AM05 predicts that InAsS in P21/m has a volume per atom of 21.9 Å^3/atom.
In experiments on unstrained CdGeAs2 (chalcopyrite, I-42d), the band gap is 0.55 eV. B1WC predicts that chalcopyrite CdGeAs2 in I-42d (+3% uniaxial strain along [110]) (remark: doubtful) has a calculated Eg^dir of 0.465 eV.
EV93 predicts that α-WP2 has a D(E) averaged from about 0.2 eV below to about 0.2 eV above EF of 0.294 states/eV per atom.
AM05 predicts that tetragonal WO3 in P4/ncc (uniaxial strain ∥ [110]: -3%) has a ΔE vs. the undeformed cell of 9.518 meV per atom and a uniaxial stress (tension positive) of -8.293 GPa.